Calculated properties

Ta2VRe2 (space group P4/mmm, #123)
functional: PBEsol
ρ(300 K) with SOC for 8 nm × 8 nm wire: 23.0 μΩ cm

NbVTc2 (space group Fm-3m, #225)
functional: PBEsol
ρ(300 K) with SOC for 8 nm × 8 nm wire: 29.6 μΩ cm

antifluorite dirhodium phosphide
functional: PBEsol
ρ(300 K) with SOC for 8 nm × 8 nm wire: 16.0 μΩ cm

B2 rhodium aluminide
functional: PBEsol
ρ(300 K) with SOC for 8 nm × 8 nm wire: 34.9 μΩ cm

ScMgCu2 (space group Fm-3m, #225)
functional: PBEsol
ρ(300 K) with SOC for 8 nm × 8 nm wire: 20.6 μΩ cm

BaZnSnAs (space group I4/mmm, #139)
functional: PBEsol
ρ(300 K) with SOC for 8 nm × 8 nm wire: 39.7 μΩ cm

Ti5HgB8 (space group P-6m2, #187)
functional: PBEsol
ρ(300 K) with SOC for 8 nm × 8 nm wire: 19.9 μΩ cm

Hf3RuOs2 (space group P-3m1, #164)
functional: PBEsol
ρ(300 K) with SOC for 8 nm × 8 nm wire: 32.4 μΩ cm

NbMo2 (space group I4/mmm, #139)
functional: PBEsol
ρ(300 K) with SOC for 8 nm × 8 nm wire: 15.1 μΩ cm

LuCo2Si2 (space group I4/mmm, #139)
functional: PBEsol
ρ(300 K) with SOC for 8 nm × 8 nm wire: 19.6 μΩ cm

Ta2Mo4C3N3 (space group Imm2)
functional: PBEsol
ρ(300 K) with SOC for 8 nm × 8 nm wire: 17.6 μΩ cm

CaPt2AuB (space group P4mm, #99)
functional: PBEsol
ρ(300 K) with SOC for 8 nm × 8 nm wire: 29.8 μΩ cm

Ta4NbRe3 (space group P4/mmm)
functional: PBEsol
ρ(300 K) with SOC for 8 nm × 8 nm wire: 20.0 μΩ cm

Pt4AsTe2 (space group R3m, #160)
functional: PBEsol
ρ(300 K) with SOC for 8 nm × 8 nm wire: 31.3 μΩ cm

Rb2Au5In8 (space group P-3m1, #164)
functional: PBEsol
ρ(300 K) with SOC for 8 nm × 8 nm wire: 37.1 μΩ cm